Calculated properties

Q: What does r2SCAN+U+rVV10 give for Mn13Ge2I24 [P-1]?
A: The ρ is 4.88 g/cm3 and the formation energy with respect to competing phases is 79 meV/atom.